DFT results

OFR2 gives Mg2AgAu3Zn10 [Cm] a DOS near E_F (about ±0.4 eV) of 0.275 states/eV per atom.
HSE predicts that Rh10SnGe5 [Pm] has a DOS near E_F (about ±0.4 eV) of 0.359 states/eV per atom.
r2SCAN+SOC predicts that IrPb [Cmcm] has a DOS near E_F (about ±0.4 eV) of 0.606 states/eV per atom.
LDA gives Hf3TiSe5Te3 [P3m1] (+2.4% uniaxial strain along [1-100], other dimensions held) a DOS near E_F (about ±0.4 eV) of 0.308 states/eV per atom.
HSE predicts that Mg4LaZn [Pmma] has a DOS near E_F (about ±0.4 eV) of 0.394 states/eV per atom.
LDA gives AuSn2Sb3 [Cm] a DOS near E_F (about ±0.4 eV) of 0.265 states/eV per atom.
MS-PBEl gives Hf2Zr2S5Te3 [Pm] (-3.6% uniaxial strain along [001]) a DOS near E_F (about ±0.4 eV) of 0.157 states/eV per atom.
r²SCAN predicts that Ga4Al2N3AsP2 [R3] (+2.4% biaxial strain in the (0001) plane) has a DOS near E_F (about ±0.4 eV) of 0.064 states/eV per atom, a strain energy E_s of 13.01 meV per atom and a ⟨σ_∥⟩ (tension positive) of 5.420 GPa.